We ran r2SCAN+rVV10//rev-vdW-DF2 on atomic N adlayer on Ni/Si-terminated NiSi(111) (supercell area of 1.16 nm²) (remark: not checked against measurements; the surface itself rearranges) and found that its mean formation energy per adsorbate (5.2 per nm², against N2(g)) is -0.86 eV, its mean formation energy per adsorbate (10.4 per nm², against N2(g)) is -0.84 eV and its mean formation energy per adsorbate (15.5 per nm², against N2(g)) is -0.60 eV.